DFT results

Task: estimate the rev-vdW-DF2 result for N in P6_3/mmc, #194 (biaxial ε_∥ = +2%, (0001) plane).
Answer: effective mass of electrons 1.90 mₑ